First-principles data

* TiReS2Se2 (space group No. 187), -2.25% equibiaxial strain in (0001): PBE (remark: doubtful) magnetization M 0.00 μ_B/atom
* ordered Zn0.75Cd0.25 (space group No. 139): PBE mean density of states in a window of roughly ±0.2 eV centred on EF 0.351 states/eV per atom, mean carrier speed at the Fermi energy 13.38 10⁵ m/s
* Mg2HfSiO6 (space group R3): LDA calculated minimum direct band gap 4.729 eV
* ordered InGa0.5Al0.5O3 (space group No. 187), under an applied pressure of 2 GPa: LDA (remark: doubtful) directionally averaged hole effective mass (harmonic mean) 1.758 m₀